{"compound": "bixbyite-phase In2O3 (111) surface after fluorination (3.4 × 10¹⁴ bridging F atoms/cm²)", "system": "C atom (in C5H7O2; bonded to 3 H and C; one of 2 alike) of reacted acetylacetone (enol) (split into C5H7O2 (on In) and H (on O)), coverage 0.56 per nm²", "method": "r2SCAN on r2SCAN+rVV10 geometries", "remark": "other products may be lower", "Bader charge of C (ground state) [e]": -0.07, "Bader charge of C (with the core hole, counting its charge) [e]": -1.16, "adsorbate's gain of Bader electrons with the core hole (which overstates the charge transfer)": 0.12, "range of the initial-state C 1s shifts over the like atoms (highest less lowest) [eV]": 0.23}
{"compound": "clean β-Si3N4(0001) surface", "system": "C atom (in C5HF6O2; bonded to 3 F and C; one of 2 alike) of reacted hexafluoroacetylacetone (enol) (split into C5HF6O2 (on N and Si) and H (on N)), coverage 0.67 per nm²", "method": "r2SCAN on r2SCAN+rVV10 geometries", "remark": "the surface is metastable, as it has a lower form; other products may be lower", "Bader charge of C (ground state) [e]": 1.86, "Bader charge of C (with the core hole, counting its charge) [e]": 0.92, "adsorbate's gain of Bader electrons with the core hole (which overstates the charge transfer)": 0.29, "range of the initial-state C 1s shifts over the like atoms (highest less lowest) [eV]": 0.11}
{"compound": "pristine monoclinic HfO2(-111)", "system": "C atom (bonded to 3 H and O) of intact adsorbed SiMe3(OMe), coverage 0.76 per nm²", "method": "r2SCAN on r2SCAN+rVV10 geometries", "Bader charge of C (ground state) [e]": 0.42, "Bader charge of C (with the core hole, counting its charge) [e]": -0.62, "adsorbate's gain of Bader electrons with the core hole (which overstates the charge transfer)": 0.11}
{"compound": "Ge(100)-(2×1), with one OH and one H on each dimer, and every OH on the same side of the row", "system": "C atom (in C9H21O3Ti; bonded to H, O and 2 C; one of 3 alike) of the adsorbed product of the step O-H* + Ti(OiPr)4 → O-Ti(OiPr)3* + iPrOH, coverage 0.78 per nm²", "method": "r2SCAN on r2SCAN+rVV10 geometries", "remark": "the product may have lower forms", "Bader charge of C (ground state) [e]": 0.53, "Bader charge of C (with the core hole, counting its charge) [e]": -0.55, "adsorbate's gain of Bader electrons with the core hole (which overstates the charge transfer)": 0.14}
{"compound": "Ru(0001)-(2×2) with 0.25 ML of O in hcp sites", "system": "C atom (bonded to 3 H and N; C-N 1.46 Å) of intact adsorbed Hf(NEtMe)4, coverage 0.57 per nm²", "method": "r2SCAN on r2SCAN+rVV10 geometries", "Bader charge of C (ground state) [e]": 0.34}
{"compound": "NiSi2", "space_group": "Fm-3m", "system": "interstitial C, most stable site, C next to 3 Si and 1 Ni", "method": "r2SCAN", "Bader charge of C [e]": -2.37, "Bader volume of C [Å³]": 13.4}
{"compound": "4H-SiC", "system": "substitutional B impurity at the Si site neighboring a substitutional Ga impurity at the Si site, 4H polytype, charge 0, on the Si site with 4 C at 1.89 to 1.90 Å, atom: C with 1 B at 1.63 Å, 2 Si at 1.89 Å and 1 Ga at 2.15 Å, 1.6 Å from the defect", "method": "r2SCAN", "Bader charge of C (ground state) [e]": -2.23}
{"compound": "bare α-Al2O3 (1-102) substrate", "system": "C atom (in C2H3O2; bonded to 3 H and C) of reacted acetic acid (split into C2H3O2 (on Al) and H (on O)), coverage 0.82 per nm²", "method": "r2SCAN on r2SCAN+rVV10 geometries", "remark": "other products may be lower", "Bader charge of C (ground state) [e]": -0.04, "Bader charge of C (with the core hole, counting its charge) [e]": -1.09, "adsorbate's gain of Bader electrons with the core hole (which overstates the charge transfer)": 0.10}
{"compound": "hydroxyl-covered wurtzite-type ZnO(0001) bearing 5.6 bridge-bonded OH groups per square nanometer", "system": "C atom (in C5H13InNO; bonded to 2 H, N and C) of the adsorbed product of the step O-InMe(dmp)* + H2O → O-In(OH)(dmp)* + CH4 (earlier: InMe2(dmp) binds at O-H and loses Me as CH4; dmp = 3-dimethylaminopropyl), coverage 0.92 per nm²", "method": "r2SCAN on r2SCAN+rVV10 geometries", "remark": "the slab has an unscreened polarization field; the product may have lower forms", "Bader charge of C (ground state) [e]": 0.39, "Bader charge of C (with the core hole, counting its charge) [e]": -0.73, "adsorbate's gain of Bader electrons with the core hole (which overstates the charge transfer)": 0.14}
{"compound": "clean Co(0001)", "system": "C atom (bonded to 3 H and N; one of 2 alike) of intact adsorbed 1,3-dimethylimidazol-2-ylidene, coverage 1.19 per nm²", "method": "r2SCAN on r2SCAN+rVV10 geometries", "remark": "the hole is probably overscreened in this small cell", "Bader charge of C (with the core hole, counting its charge) [e]": -0.77, "adsorbate's gain of Bader electrons with the core hole (which overstates the charge transfer)": 0.51}
{"compound": "(101) surface of α-cristobalite SiO2 with a single-silanol density of 4.9 nm⁻²", "system": "C atom (in C7H9O3Ru; bonded to H, O and 2 C; one of 2 alike) of the adsorbed product of the step O-Ru(EtCp)* + O3 → O-Ru(EtCpO3)* (earlier: Ru(EtCp)(dmpd) binds at O-H and loses dmpd as Hdmpd; dmpd = 2,4-dimethylpentadienyl), coverage 0.61 per nm²", "method": "r2SCAN on r2SCAN+rVV10 geometries", "remark": "the product may have lower forms", "Bader charge of C (ground state) [e]": 0.43, "Bader charge of C (with the core hole, counting its charge) [e]": -0.58, "adsorbate's gain of Bader electrons with the core hole (which overstates the charge transfer)": 0.14}
{"compound": "amorphous InGaZnO4 with 6.9 OH per nm²", "system": "C atom (in C4H13N2OSn; bonded to 3 H and N; C-N 1.48 Å; one of 2 alike) of the adsorbed product of the step O-Sn(NMe2)3* + H2O → O-Sn(NMe2)2(OH)* + HNMe2 (earlier: Sn(NMe2)4 binds at O-H and loses NMe2 as HNMe2), coverage 0.86 per nm²", "method": "r2SCAN on r2SCAN+rVV10 geometries", "remark": "one small patch, and a learned potential made the glass; the surface is metastable, as it has a lower form; the product may have lower forms", "Bader charge of C (ground state) [e]": 0.30, "Bader charge of C (with the core hole, counting its charge) [e]": -0.80, "adsorbate's gain of Bader electrons with the core hole (which overstates the charge transfer)": 0.16, "range of the initial-state C 1s shifts over the like atoms (highest less lowest) [eV]": 0.13}
{"compound": "clean RuAl(110) slab", "system": "C atom (bonded to H and 2 C, and to Ru of the surface; one of 4 alike) of intact adsorbed (benzene)(1,3-cyclohexadiene)ruthenium, coverage 1.00 per nm²", "method": "r2SCAN on r2SCAN+rVV10 geometries", "remark": "partly dissociated, with a bond stretched by over 18%; at best metastable, as a reacted form is lower", "Bader charge of C (ground state) [e]": -0.12, "Bader charge of C (with the core hole, counting its charge) [e]": -1.19, "adsorbate's gain of Bader electrons with the core hole (which overstates the charge transfer)": 0.89, "range of the initial-state C 1s shifts over the like atoms (highest less lowest) [eV]": 0.49}
{"compound": "AlN(10-10) with coadsorbed NH2 and H, one on each first-layer Al and N atom, respectively", "system": "C atom (in C9H17N2Zr; bonded to H, 2 C and Zr; one of 5 alike) of the adsorbed product of the step N-H* + ZrCp(NMe2)3 → N-Zr(C5H5)(NMe2)2* + HNMe2, coverage 1.08 per nm²", "method": "r2SCAN on r2SCAN+rVV10 geometries", "remark": "the product may have lower forms", "Bader charge of C (ground state) [e]": -0.25, "Bader charge of C (with the core hole, counting its charge) [e]": -1.28, "adsorbate's gain of Bader electrons with the core hole (which overstates the charge transfer)": 0.17, "range of the initial-state C 1s shifts over the like atoms (highest less lowest) [eV]": 0.21}
{"compound": "clean Al(111)", "system": "C atom (bonded to 3 H and N; C-N 1.45 Å; one of 4 alike) of intact adsorbed Sn(NMe2)4, coverage 0.91 per nm²", "method": "r2SCAN on r2SCAN+rVV10 geometries", "remark": "partly dissociated, with a bond stretched by over 18%; at best metastable, as a reacted form is lower; the hole is probably overscreened in this small cell; a charge-transfer final state, so the main line may lie higher", "Bader charge of C (with the core hole, counting its charge) [e]": -0.74, "adsorbate's gain of Bader electrons with the core hole (which overstates the charge transfer)": 0.58}
{"compound": "Si(100)-(2×1), with one F on each dimer atom", "system": "C atom (in CF2; bonded to 2 F, and to 2 Si of the surface) of reacted CF2 (inserted into a surface Si-Si bond), coverage 0.85 per nm²", "method": "r2SCAN on r2SCAN+rVV10 geometries", "remark": "other products may be lower", "Bader charge of C (ground state) [e]": -0.05, "Bader charge of C (with the core hole, counting its charge) [e]": -0.28, "adsorbate's gain of Bader electrons with the core hole (which overstates the charge transfer)": 0.50}
{"compound": "clean Pt(111)", "system": "C atom (bonded to 3 H and Si; one of 3 alike) of intact adsorbed SiMe3(NMe2), coverage 0.94 per nm²", "method": "r2SCAN on r2SCAN+rVV10 geometries", "Bader charge of C (ground state) [e]": -0.80, "Bader charge of C (with the core hole, counting its charge) [e]": -1.45, "adsorbate's gain of Bader electrons with the core hole (which overstates the charge transfer)": 0.36, "range of the initial-state C 1s shifts over the like atoms (highest less lowest) [eV]": 0.20}
{"compound": "bare NiSi(010), in the setting Pnma, whose b is the shortest axis", "system": "C atom (bonded to 3 H and C; one of 2 alike) of intact adsorbed SiH3(NEt2), coverage 0.89 per nm²", "method": "r2SCAN on r2SCAN+rVV10 geometries", "remark": "the thin slab distorts; the surface is metastable, as it has a lower form", "Bader charge of C (ground state) [e]": -0.02, "Bader charge of C (with the core hole, counting its charge) [e]": -1.11, "adsorbate's gain of Bader electrons with the core hole (which overstates the charge transfer)": 0.42, "range of the initial-state C 1s shifts over the like atoms (highest less lowest) [eV]": 0.18}
{"compound": "clean Cu(111)", "system": "C atom (bonded to N and 3 C; one of 2 alike) of intact adsorbed W(NtBu)2(NMe2)2, coverage 0.67 per nm²", "method": "r2SCAN on r2SCAN+rVV10 geometries", "Bader charge of C (ground state) [e]": 0.41, "Bader charge of C (with the core hole, counting its charge) [e]": -0.67, "adsorbate's gain of Bader electrons with the core hole (which overstates the charge transfer)": 0.53, "range of the initial-state C 1s shifts over the like atoms (highest less lowest) [eV]": 0.25}
{"compound": "clean TiN(100) slab", "system": "C atom (in C6H5CoO; bonded to H, 2 C and Co; one of 5 alike) of the adsorbed product of the step CoCp(CO)2 → Co(C5H5)(CO)* + CO*, coverage 0.86 per nm²", "method": "r2SCAN on r2SCAN+rVV10 geometries", "remark": "the product may have lower forms", "Bader charge of C (ground state) [e]": -0.12, "Bader charge of C (with the core hole, counting its charge) [e]": -1.25, "adsorbate's gain of Bader electrons with the core hole (which overstates the charge transfer)": 0.65, "range of the initial-state C 1s shifts over the like atoms (highest less lowest) [eV]": 0.40}
{"compound": "bare W(110)", "system": "C atom (bonded to O and W, and to 3 W of the surface; C-O 1.27 Å, C-W 2.23 Å, C-surface W 2.08 to 2.65 Å) of intact adsorbed W(CO)6, coverage 0.88 per nm²", "method": "r2SCAN on r2SCAN+rVV10 geometries", "remark": "partly dissociated, with a bond stretched by over 18%; at best metastable, as a reacted form is lower", "Bader charge of C (ground state) [e]": 0.09, "Bader charge of C (with the core hole, counting its charge) [e]": -0.55, "adsorbate's gain of Bader electrons with the core hole (which overstates the charge transfer)": 1.06}
{"compound": "ordered Hf0.5Zr0.5O2", "space_group": "Pc, monoclinic", "system": "substitutional C impurity at the O site neighboring a substitutional W impurity at the Hf site, polar orthorhombic phase, Hf and Zr in alternate (001) planes, charge 0, on the O site with 2 Hf at 2.04 to 2.13 Å and 1 Zr at 2.17 Å, atom: C with 1 W at 1.78 Å, 1 Hf at 2.28 Å and 1 Zr at 2.31 Å, part of the defect", "method": "r2SCAN", "Bader charge of C (ground state) [e]": -1.25}
{"compound": "Os", "space_group": "P63/mmc", "system": "C trapped at a vacancy, C next to 5 Os", "method": "r2SCAN", "Bader charge of C [e]": -0.75, "Bader volume of C [Å³]": 8.4}
{"compound": "clean Ni(111)", "system": "C atom (in C6H5CoO; bonded to O and Co, and to 3 Ni of the surface) of the adsorbed product of the step CoCp(CO)2 → Co(C5H5)(CO)* + CO*, coverage 1.20 per nm²", "method": "r2SCAN on r2SCAN+rVV10 geometries", "remark": "the product may have lower forms", "Bader charge of C (ground state) [e]": 0.49, "Bader charge of C (with the core hole, counting its charge) [e]": -0.21, "adsorbate's gain of Bader electrons with the core hole (which overstates the charge transfer)": 1.07}